Simulation summary

CsLi2AcBi2 (P-3m1) by r²SCAN+rVV10 → me* in the ab plane 0.38 mₑ, effective electron mass in the c direction 1.5 mₑ
Si(SO4)2 (C2/m) by r²SCAN+rVV10 → me* (21° from [001]) 0.48 mₑ, effective mass of electrons in the [101] direction 0.78 mₑ, conduction-band effective mass along b 0.99 mₑ
YMgTiS4 (Imma) by DFT (r2SCAN) → effective electron mass in the c direction 0.70 mₑ, conduction-band effective mass along b 0.83 mₑ, effective mass of electrons along the crystallographic a axis 0.88 mₑ
BaGaAlO4 (C2) by DFT (r2SCAN) → me* at 5° from a 0.41 mₑ, conduction-band effective mass along b 0.43 mₑ, electron effective mass at 5° from the normal to the ab plane 0.48 mₑ
Li4CaB10O16(OH)4 (Pnc2) by DFT (r2SCAN) → effective electron mass in the c direction 0.77 mₑ, effective mass of electrons along the crystallographic a axis 0.80 mₑ, conduction-band effective mass along b 0.93 mₑ
Cs2TeI4Br2 (I4/mmm) by r²SCAN+rVV10 → me* in the ab plane 0.28 mₑ, effective electron mass in the c direction 0.50 mₑ
BaMn(PO4)2 (C2/m) by r²SCAN+U → conduction-band effective mass along b 9.6 mₑ, me* at 40° from a 14 mₑ
CuMg2InSe4 (Cm) by r²SCAN+rVV10 → conduction-band effective mass along b 0.10 mₑ, me* (8° from [001]) 0.11 mₑ, me* at 8° from the (100) plane normal 0.21 mₑ
K2NpBr2Cl4 (C2/m) by r²SCAN+rVV10 → me* at 19° from the (100) plane normal 6.8 mₑ, conduction-band effective mass along b 12 mₑ, me* (19° from [001]) 18 mₑ
Rb5LiO2Te (P4/mmm) by r²SCAN+rVV10 → me* in the ab plane 0.48 mₑ, effective electron mass in the c direction 0.37 mₑ
Tl4SnTe3 (I4/mcm) by r²SCAN+rVV10 → me* in the ab plane 0.22 mₑ, effective electron mass in the c direction 0.040 mₑ
RbBrF6 (R-3m) by DFT (r2SCAN) → me* in the ab plane 7.3 mₑ, effective electron mass in the c direction 3.7 mₑ
C19H13NO (P-1) by r²SCAN+rVV10 → me* (12° from [001]) 13 mₑ, me* at 19° from the (100) plane normal 36 mₑ
C24H42As2Cl2Pd (P-1) by r²SCAN+rVV10 → me* at 4° from a 2.2 mₑ, effective mass of electrons (7° from the normal to the a–c plane) 31 mₑ
CaP4 (P21/c) by DFT (r2SCAN) → electron mass 17° off the [101] direction 0.36 mₑ, conduction-band effective mass along b 1.6 mₑ, effective mass of electrons in the [10−1] direction 3.2 mₑ
CsNpWO6 (Imma) by DFT (r2SCAN) → effective mass of electrons along the crystallographic a axis 1.0 mₑ, effective electron mass in the c direction 1.2 mₑ, conduction-band effective mass along b 2.2 mₑ